First-principles data

Within HSE06 + spin-orbit coupling, Ag2CdS2Se2Si in Fmm2 is found to have an intrinsic carrier concentration at 900 K of 2.9e+15 cm^-3.

Within r2SCAN+U, ScGaCr2O6 in R3 is found to have a per-axis rms displacement of Sc atoms from equilibrium at 298 K of 0.061 angstrom, a per-axis rms displacement of Ga atoms from equilibrium at 298 K of 0.059 angstrom, a per-axis rms displacement of Cr atoms from equilibrium at 298 K of 0.053 angstrom and a per-axis rms displacement of O atoms from equilibrium at 298 K of 0.066 angstrom.

CaSbAsO6 in P-31c was studied in r2SCAN, where its average vibrational frequency of the calcium atoms equals 205 cm^-1, its average vibrational frequency of the antimony atoms equals 243 cm^-1, its average vibrational frequency of the arsenic atoms equals 314 cm^-1 and its average vibrational frequency of the oxygen atoms equals 490 cm^-1.

AgMgGaSe3 in Cm was studied in r2SCAN, where its refractive index for light polarized at θ = 42° from z and φ = 0° from x equals 2.481, its refractive index for light polarized at θ = 48° from z and φ = 180° from x equals 2.510 and its refractive index n_b (E ∥ b) equals 2.542.